Computed values

Si2N2O, O primary knock-on atom (PKA), sinoite structure, c < b < a, PKA bonded to 2 Si, 200-atom supercell, 0 K, recoil along [-0.39 1 -0.21], 48° from the direction to a bonded neighbor, impact parameter 0.6 Å with the N atom 2.6 Å ahead, single trajectory, PKA energy 22.6 eV | PBEsol on r2SCAN geometries (remark: not checked against measurements) | maximum potential energy along the trajectory relative to the perfect crystal 16.83 eV